Crystal	Space group	System	Theory	Remark	Result
Ni4Zn	I4/m, tetragonal	-	PBEsol+DMFT	-	maximum PM-phase persistent d-shell moment 0.218 μ_B; maximum equal-time d-shell moment 0.997 μ_B; ratio of the quasiparticle effective mass to the band mass 2.014
YTiIr2Al	I-4m2, tetragonal	(100) slab, 4.0 Å thick layer	PBEsol+DMFT	-	maximum PM-phase persistent d-shell moment 0.222 μ_B; maximum equal-time d-shell moment 1.585 μ_B; ratio of the quasiparticle effective mass to the band mass 1.125
LaVN2	P3121	(10-10) surface, 11.2 Å film	PBEsol+DMFT	-	maximum PM-phase persistent d-shell moment 1.006 μ_B; maximum equal-time d-shell moment 1.932 μ_B
BaVS2O8	R-3, rhombohedral	neutral oxygen monovacancy (3-fold site), 36-site supercell	PBEsol+DMFT	-	maximum PM-phase persistent d-shell moment 2.964 μ_B; maximum equal-time d-shell moment 3.017 μ_B
Ti2Ni5Pd	I4/mmm	-	PBEsol+DMFT	-	maximum PM-phase persistent d-shell moment 0.108 μ_B; maximum equal-time d-shell moment 1.612 μ_B; ratio of the quasiparticle effective mass to the band mass 1.209
Na2LiCoH6	P-3m1, trigonal	(11-20) slab, 5.0 Å thick layer	PBEsol+DMFT	-	maximum PM-phase persistent d-shell moment 0.024 μ_B; maximum equal-time d-shell moment 1.169 μ_B
FePd2O6	-	neutral Fe vacancy in a sheet, 36-atom cell	PBEsol+DMFT	-	maximum PM-phase persistent d-shell moment 3.005 μ_B; maximum equal-time d-shell moment 3.241 μ_B
BaLaMnNbO6	P1	neutral O vacancy (site 1 of 6), 30-atom cell	PBEsol+DMFT	not the ground state	maximum PM-phase persistent d-shell moment 4.804 μ_B; maximum equal-time d-shell moment 4.825 μ_B
CrFeCo2	P4/mmm, tetragonal	-	PBEsol+DMFT	-	maximum PM-phase persistent d-shell moment 1.097 μ_B; maximum equal-time d-shell moment 2.288 μ_B
FeGe2	I4/mcm	-	PBEsol+DMFT	-	maximum PM-phase persistent d-shell moment 0.789 μ_B; maximum equal-time d-shell moment 1.824 μ_B
H4Mn2P2SO9	P1, triclinic	pair in the middle configuration	PBEsol+DMFT	not the ground state	maximum PM-phase persistent d-shell moment 3.938 μ_B; maximum equal-time d-shell moment 4.027 μ_B
Y3RuIn3Ge2	P-62m, hexagonal	(10-10) slab, 6.3 Å thick layer	PBEsol+DMFT	-	maximum PM-phase persistent d-shell moment 0.122 μ_B; maximum equal-time d-shell moment 1.472 μ_B; ratio of the quasiparticle effective mass to the band mass 1.044